DFT results

| formula | space group | functional | result |
|---|---|---|---|
| NaCl-type praseodymium(II) oxide | - | r2SCAN meta-GGA | volume per atom 16 Å3/atom |
| MgZr4Ni4Cu2Pb4Sn | I-4 | r2SCAN+rVV10 | volumetric mass density 9.37 g/cm3; atomisation energy per atom 4.69 eV atom⁻¹ |